{"compound": "Zr5Fe2Au", "space_group": "I4/mcm, No. 140", "method": "DFT (r2SCAN)", "ΔE_f [eV atom⁻¹]": -0.2}
{"compound": "Y2Pt8Sb", "space_group": "Amm2, No. 38", "method": "DFT (r2SCAN)", "ΔE_f [eV atom⁻¹]": -0.8}
{"compound": "ordered Zr0.5Ti1.5Cu", "space_group": "P4mm, No. 99", "method": "DFT (r2SCAN)", "ΔE_f [eV atom⁻¹]": -0.1}
{"compound": "CaAmV2O8", "space_group": "I-4m2, No. 119", "method": "DFT (r2SCAN)", "ΔE_f [eV atom⁻¹]": -2.9}
{"compound": "CH4LaNaO7P2", "space_group": "P21/c, No. 14", "method": "r2SCAN+rVV10", "ΔE_f [eV atom⁻¹]": -2.0}
{"compound": "CaPd6Ga4", "space_group": "P-6m2, No. 187", "method": "DFT (r2SCAN)", "ΔE_f [eV atom⁻¹]": -0.8}
{"compound": "SrCoNi2", "space_group": "R-3m", "method": "DFT (r2SCAN)", "ΔE_f [eV atom⁻¹]": 0.0}
{"compound": "MgCo2Sn2", "space_group": "Pmmn, No. 59", "method": "DFT (r2SCAN)", "ΔE_f [eV atom⁻¹]": 0.0}
{"compound": "Cr3NiRh4", "space_group": "I4/mmm, No. 139", "method": "DFT (r2SCAN)", "ΔE_f [eV atom⁻¹]": -0.1}
{"compound": "BaEuAsI", "space_group": "R3m, No. 160", "method": "r2SCAN+rVV10", "ΔE_f [eV atom⁻¹]": -1.7}
{"compound": "Sc8As3PSe4", "space_group": "R-3m, No. 166", "method": "DFT (r2SCAN)", "ΔE_f [eV atom⁻¹]": -1.8}
{"compound": "C11H14O3", "space_group": "P1", "method": "r2SCAN+rVV10", "ΔE_f [eV atom⁻¹]": -0.3}